Computed values

Compound; Case; Theory; Remark; Result
amorphous Si3N4 with surface densities of 4.3 NH2 and 4.3 NH per nm²; "reaction N-H* + Ru(acac)3 → N-Ru(acac)2* + Hacac (Ru(acac)3 = tris(acetylacetonato)ruthenium) at a full inhibitor layer of acetic acid (bound by AcOH + NH2* → C2H3O2* + NH3; 4.3 per nm²), less one molecule per cell,, 10 Pa gas pressure, 1.16 nm² cell"; transition-state theory on r2SCAN+rVV10; "not checked against measurements; from a constrained structure, not a true saddle; its edge-sharing tetrahedra may be unusually reactive; one patch of a glass that a learned potential made; the slab has a lower form; with estimated vibrations"; "k_B T² d ln k/dT for the reaction from the adsorbed state at 250 °C 2.61 eV; log₁₀ of the Arrhenius prefactor for the surface reaction starting from the adsorbed state, in s⁻¹, at 250 °C 11.6; common logarithm of the forward reaction rate coefficient (per second, from the adsorbed state) at 250 °C -13.5; log10 of the reaction probability at 250 °C -22.6"
methylated amorphous SiO2 (a model of SiOCH), with 2.8 Si-CH3 and 1.4 OH per nm²; "reaction [C4H6O2]H* + RuO4 → [C4H6O2]ORuO2(OH)* at a full inhibitor layer of butanoic acid (bound by nPrCOOH + OH* → C4H7O2* + H2O; 0.7 per nm²), 1.45 nm² cell, gas at 10 Pa"; transition-state theory on r2SCAN+rVV10; "not checked against measurements; one patch of a glass that a learned potential made; the slab may have a lower form; with estimated vibrations"; "k_B T² d ln k/dT for the reaction from the adsorbed state at 250 °C 0.90 eV; log₁₀ of the Arrhenius prefactor for the surface reaction starting from the adsorbed state, in s⁻¹, at 250 °C 12.2; common logarithm of the forward reaction rate coefficient (per second, from the adsorbed state) at 250 °C 3.5; lg(k_rev/s⁻¹), T = 250 °C -0.3; log10(r_fwd / s⁻¹) per site at 250 °C, reverse reaction neglected -4.3"